Simulation summary

Calculations on InGa2AsSb2 (P3m1) (-4.5% biaxial strain in the (10-10) plane, other dimensions held) with MACE-MPA-0 (machine-learned potential) yield an energy difference ΔE with respect to the unstrained lattice of 46.70 meV per atom and an average in-plane stress (σ<sub>xx</sub> + σ<sub>yy</sub>)/2 (tensile > 0) of -6.060 GPa.

Calculations on Ca3SnF2 (Cmcm) (-0.8% biaxial strain in the (001) plane) with r²SCAN yield an energy difference ΔE with respect to the unstrained lattice of 0.739 meV per atom and an average in-plane stress (σ<sub>xx</sub> + σ<sub>yy</sub>)/2 (tensile > 0) of -0.656 GPa.

With MACE-MPA-0 (machine-learned potential), we obtain for NiW<sub>3</sub>B<sub>4</sub> (#8) (+3.6% shear strain between [100] and [010]) an energy difference ΔE with respect to the unstrained lattice of 6.004 meV per atom and a shear stress of 5.397 GPa.

Calculations on ZrNbSe<sub>4</sub> (#119) (-0.5% uniaxial strain along [001]) with GGA-PBEsol yield an energy difference ΔE with respect to the unstrained lattice of 0.113 meV per atom and a tension-positive uniaxial stress of -0.367 GPa.